| formula | system | functional | remark | momentum-transfer cross section (at 100 eV) [Å²] | momentum-transfer cross section (at 300 eV) [Å²] | momentum-transfer cross section (at 1000 eV) [Å²] | momentum-transfer cross section (at 3000 eV) [Å²] |
|---|---|---|---|---|---|---|---|
| two-atom system of uncharged Ne and Ag in free space | lowest electronic state found, classical scattering, repulsive part of the potential, vs. center-of-mass energy | scalar-relativistic PBE0 | not checked against measurements | 3.31 | 1.93 | 0.960 | 0.451 |
| an isolated pair of neutral Rb and I atoms | lowest electronic state found, classical scattering by the repulsive part of the potential, by centre-of-mass energy | scalar-relativistic Hartree-Fock | not checked against measurements | 6.03 | 3.55 | 1.89 | 0.986 |
| two-atom system of uncharged O and Rb in free space | lowest electronic state found, classical scattering, repulsive part of the potential, vs. center-of-mass energy | scalar-relativistic Hartree-Fock | not checked against measurements | 2.65 | 1.60 | 0.759 | 0.336 |
| two-atom system of uncharged S and As in free space | lowest electronic state found, classical scattering, repulsive part of the potential, vs. center-of-mass energy | scalar-relativistic PBE0 | not checked against measurements | 3.54 | 2.04 | 1.03 | 0.487 |